First-principles data

Formula & Space group & Functional & Result \\
\hline
MnZn$_2$CuS$_4$ & I$\bar{4}$2m & r2SCAN & average QTAIM atomic volume of Cu 13.5 Å^3; average QTAIM atomic volume of Zn 13.0 Å^3; average QTAIM atomic volume of Mn 13.1 Å^3; average QTAIM atomic volume of S 25.5 Å^3 \\
MgRb$_2$SiS$_4$ & Fddd & r2SCAN+rVV10 & electron DOS mass m$_{de}$ 0.35 m0; CB effective density of states at 300 K 5.2e+18 cm⁻³; energy difference between the first and second conduction bands 0.47 eV; m$_h$ 1.8 m0; hole density-of-states effective mass 2.5 m0; effective density of states for holes at T = 300 K 9.8e+19 cm⁻³ \\